First-principles data

compound	case	method	remark	thermochemical threshold E_th(0 K) [eV]
gas-phase dissociative electron attachment e⁻ + BMe(OMe)2 → BMe(OMe) + OCH3⁻	-	ωB97M-V//ωB97X-D3(BJ)	not checked against measurements	4.29
gas-phase dissociative ionization e⁻ + TiMeF → TiF⁺ + CH3 + 2 e⁻	-	r²SCAN-D4//ωB97X-D3(BJ)	not checked against measurements	9.74
the gas-phase ion-pair formation e⁻ + GaMe2(dmp) → GaMe2⁻ + dmp⁺ (rearranged) + e⁻	dmp: 3-dimethylaminopropyl	PBE0-D3(BJ)//ωB97X-D3(BJ)	not checked against measurements	7.83
reaction MoOCl4(g) + e⁻ → MoOCl3(g) + Cl⁻(g)	-	B2GP-PLYP-D3(BJ)//ωB97X-D3(BJ)	not checked against measurements	-1.30